DFT results

Cl8 Ge1 Pb2 Sn1 (P2/m, No. 10) was studied in optB88-vdW (remark: doubtful: the cell and its end members may not have kept one structure), where its energy relative to the composition-weighted average of PbSnCl₄ and PbGeCl₄ in their R3̄m forms equals 2.300 meV/atom.